{"formula": "AsSe₂", "sg": "C2/m, monoclinic", "xc": "r2SCAN meta-GGA", "ρ [g cm⁻³]": 5.14, "energy above the convex hull of competing phases [meV per atom]": 71, "cohesive energy per atom [eV per atom]": 2.69}
{"formula": "BeWO4", "sg": "I41/amd", "xc": "r2SCAN meta-GGA", "ρ [g cm⁻³]": 7.91, "energy above the convex hull of competing phases [meV per atom]": 97, "cohesive energy per atom [eV per atom]": 6.29}
{"formula": "Sr2Mg2Ta3Fe2Ni2Sb3As2S2", "sg": "I-4m2", "xc": "r2SCAN meta-GGA", "ρ [g cm⁻³]": 7.30, "cohesive energy per atom [eV per atom]": 4.64, "DOS at EF [per eV per atom]": 0.107}
{"formula": "ThCu₂O₄", "sg": "I4₁/a, tetragonal", "xc": "r2SCAN+U", "ρ [g cm⁻³]": 8.42}
{"formula": "KTaO3", "sg": "Pm-3m", "xc": "r2SCAN meta-GGA", "ρ [g cm⁻³]": 7.00, "energy above the convex hull of competing phases [meV per atom]": -86, "cohesive energy per atom [eV per atom]": 6.39, "expt.": "density = 7.013 g/cm³ (perovskite type, X-ray cell volume)"}
{"formula": "HgSrK₂SbAs", "sg": "Pmc2₁, orthorhombic", "xc": "r2SCAN meta-GGA", "ρ [g cm⁻³]": 4.81, "energy above the convex hull of competing phases [meV per atom]": 34, "cohesive energy per atom [eV per atom]": 2.31}
{"formula": "chalcopyrite MgGeAs₂", "xc": "r2SCAN+rVV10", "ρ [g cm⁻³]": 4.20, "energy above the convex hull of competing phases [meV per atom]": 13, "cohesive energy per atom [eV per atom]": 3.35}
{"formula": "W₃Ge", "sg": "Pm-3n, cubic", "xc": "r2SCAN meta-GGA", "ρ [g cm⁻³]": 16.96, "energy above the convex hull of competing phases [meV per atom]": 176, "cohesive energy per atom [eV per atom]": 6.77, "DOS at EF [per eV per atom]": 0.41}
{"formula": "Be₃TeS₂", "sg": "Cmc2₁, orthorhombic", "xc": "r2SCAN+rVV10", "ρ [g cm⁻³]": 3.61, "energy above the convex hull of competing phases [meV per atom]": 69, "cohesive energy per atom [eV per atom]": 4.30}
{"formula": "Ga₃NaSe₅", "sg": "P2₁/c, monoclinic", "xc": "r2SCAN+rVV10", "ρ [g cm⁻³]": 4.17, "energy above the convex hull of competing phases [meV per atom]": 66, "cohesive energy per atom [eV per atom]": 3.43}
{"formula": "InTeO₃Br", "sg": "Pnma, orthorhombic", "xc": "r2SCAN+rVV10", "ρ [g cm⁻³]": 5.72, "energy above the convex hull of competing phases [meV per atom]": 79, "cohesive energy per atom [eV per atom]": 3.81}
{"formula": "Ni₂NbZr₃", "sg": "Fd-3m, cubic", "xc": "r2SCAN meta-GGA", "ρ [g cm⁻³]": 7.51, "energy above the convex hull of competing phases [meV per atom]": 102, "cohesive energy per atom [eV per atom]": 5.67, "DOS at EF [per eV per atom]": 1.10}